DFT results

Calculations on the (11-20) surface of Pb2SeTe [R-3m] (6.7 Å film) with PBE (remark: doubtful: it includes the strain energy of another functional's geometry) yield a surface energy σ of 0.4 J m-2.